Calculated properties

| formula | space group | case | functional | result |
|---|---|---|---|---|
| tetragonal MnMg₄O₅ | I4/mmm | +1% isotropic strain within the (001) plane | PBEsol | atomic volume 9.7 Å³ per atom |
| tetragonal MnCu₂F₄ | P4₁22 | - | PBE+U | lattice parameter a 6.916 Å; c 8.846 Å |